Calculated properties

Crystal  System  Functional  NH3 adsorption energy (BEEF-vdW) [eV]
half-Heusler TiPdSn  (110) surface, slab: large  BEEF-vdW, on RPBE's structures  -1.12